First-principles data

[hybrid DFT (HSE06)] In4GaP4Sb (No. 160): theoretical bandgap energy = 0.0 eV
[AM05] IrTi7 (No. 10): DOS near EF (about ±0.2 eV) = 1.620 states/eV per atom